According to MACE-MPA-0 (machine-learned potential), Ir$_2$CuZn (P4mm, No. 99) has a bulk modulus of 212 GPa.